Calculated properties

[r²SCAN+rVV10] V2P4S13 (P-1, triclinic): bulk modulus = 18 GPa
[DFT (r2SCAN)] Mg7WO8(O2)4 (P1): bulk modulus = 128 GPa
[DFT (r2SCAN)] dysprosium indium telluride (Dy2InTe) (Cmcm, orthorhombic): bulk modulus = 66 GPa
[r²SCAN+rVV10] Y4AlN3 (P63/mmc): bulk modulus = 122 GPa